First-principles data

YNi2(111) (Fd-3m) deposited on MoS2(0001) (P63/mmc) was studied in r2SCAN+rVV10, where its interface dipole potential equals -1.31 eV.
CaGeN2(101) (I-42d) deposited on SrGa4O7(100) (C2/c) was studied in r2SCAN+rVV10, where its interface dipole potential equals -2.75 eV.
NbIr3(111) (Pm-3m) deposited on Si2N2O(100) (Cmc21) was studied in r2SCAN+rVV10, where its interface dipole potential equals -0.51 eV.
P63mc MoN(11-20) on P3121 GeO2(10-10) was studied in r2SCAN+rVV10, where its interface dipole potential equals -1.12 eV.